Simulation summary

TM gives BaMg2LaFe (space group P4/mmm) a DOS near EF (about ±0.2 eV) of 0.904 states/eV per atom.
DFT (LDA) predicts that TaNb3AsP3 (space group Cm) (at 5 GPa) has a DOS near EF (about ±0.2 eV) of 0.143 states/eV per atom.